First-principles data

DFT-r2SCAN gives Mn8P2Sb5As [Cm] a magnetization M of 1.17 μ_B/atom.